Fe₆GaTl (#123) / r2SCAN+SOC / magnetic moment 1.93 μB/atom
Sc₃CoAg₂ (#123), +2.25% isotropic strain within the (001) plane / PBEsol / magnetic moment 0.08 μB/atom
BaSrCrSnO₆ (#216), -1.5% isotropic strain within the (001) plane / HSE06 / magnetic moment 0.20 μB/atom
Mn₄FePtNi₄ (#99), +1.6% isotropic strain within the (001) plane / AM05 / magnetic moment 1.93 μB/atom
Gd₂CN₂O₂ (#164), at the lattice parameters of Ho₂CN₂O₂ / r2SCAN / magnetic moment 2.00 μB/atom
Y₂CoWO₆ (#148) / r2SCAN (remark: doubtful: the run may have ended in a false, metastable or unconverged electronic or spin state) / magnetic moment 0.11 μB/atom
Fe₅Pb (#164) / LDA+SOC / magnetic moment 1.94 μB/atom
Ni₄SnSiO₈ (#216), two-up, two-down spin sequence / r2SCANh / magnetic moment 0.00 μB/atom
CrHfTaC₃ (#44) / PBEsol / magnetic moment 0.32 μB/atom
Mn₃Fe₉NiPt₂ (#8) / HSE06 / magnetic moment 2.57 μB/atom
VPd3 (Pm-3m), +4.5% uniaxial strain along [001] / BEEF-vdW / magnetic moment 0.35 μB/atom
Ba₂CrNbO₆ (#225), +1.6% uniaxial strain parallel to [111] / TASK (remark: not the ground state) / magnetic moment 0.30 μB/atom